We ran LDA (VWN) on CoFe2Mo3B3 (Amm2) and found that its magnetic moment is 0.26 Bohr magnetons per atom.